DFT results

## C₃Si₂ (C2/m)
HSE results
calculated band gap: 1.9 eV

## Ag₂AlGaO₄ (P2/m), cell parameters taken from Ag₂ScAlO₄
revM11 results
calculated band gap: 8.2 eV